crystal  symmetry  method  result
NaMoTl2F6  Fm-3m  EV93  magnetic moment 0.30 μB per atom
ScRhCuAl  F-43m  PBEsol  elastic constant C44 68.59 GPa; Drude plasma energy (mean over directions) 5.407 eV; resistivity times mean free path, ρλ (mean over directions) 9.420 10⁻¹⁶ Ω m²; Poisson's ratio (Hill average) 0.346; longitudinal speed of sound in a polycrystal 5.591 km/s; transverse speed of sound in a polycrystal 2.713 km/s